Calculated properties

At the r2SCAN level, Br_Se in monoclinic Cd6S5Se (No. 10) (1 in 4) shows a lattice parameter a of 6.746 Å, a length of lattice vector b of 3.887 Å, a cell length c of 9.533 Å, an average distance from the dopant site to its 6 nearest neighbors of 2.923 Å and a relative variation of the volume per atom of 0.506 %.